Simulation summary

With PBE0@PBE, we obtain for a neutral Mg vacancy in a sheet of Mg2SnBr6 (27-atom cell) an ionisation energy of 7.3 eV.

Calculations on a 2D sheet of Sb$_{2}$Te$_{3}$ (R$\bar{3}$m) (3 layers) with PBE+D3(BJ) yield an ionisation energy of 4.6 eV.